First-principles data

crystal; symmetry; system; method; remark; ³³S hfcc a_iso [MHz]; ³³S axial hyperfine coupling constant b (where A∥ = a + 2b) [MHz]
diamond cubic Si; #227; pair made of substitutional sulfur and substitutional tellurium, charge +1, spin 1/2, about Cs symmetry, nucleus: S with 3 Si at 2.29 to 2.31 Å, part of the defect, 2.31 Å from the atom with the most spin; PBEsol on HSE06 geometries; "probably depends on the cell's size; sensitive to the k-mesh; the isotropic part lacks core polarization"; 105; 1.24
α-quartz SiO2; -; pair made of hafnium on the silicon site and sulfur on the oxygen site, charge -1, spin 1/2, about C1 symmetry, nucleus: S with 1 Si at 2.06 Å and 1 Hf at 2.42 Å, part of the defect, 2.42 Å from the atom with the most spin; DD-PBE0 on HSE06 geometries; "this charge is never the stable one; the isotropic part lacks core polarization"; 9.52; 13.2